Calculations on WCs₃F₆ [P4/mnc, tetragonal] with r2SCAN+U yield a conduction-band density-of-states effective mass of 0.29 m_0, a Nc at 300 K of 3.9e+18 cm⁻³, a gap to the next-higher conduction band in the same spin channel of 1.09 eV, an energy offset to the CBM of the other spin channel of 0.23 eV, a hole effective mass of 41 m_0 and a density-of-states mass md* for holes of 25 m_0.